[PBEsol] ordered In0.5Ga0.5Te (#166), (11-20) slab, 4.2 Å thick: electron affinity χ = 4.78 eV